Computed values

r2SCAN on r2SCAN+rVV10 geometries predicts that the adsorbed product of the step OMe* → H2C=O* + H* (earlier: OMe is adsorbed alone) on clean Co(0001) (adsorbate coverage of 1.19 per nm²) (remark: the product may have lower forms) has a surface work function in the presence of the adsorbate of 4.55 eV.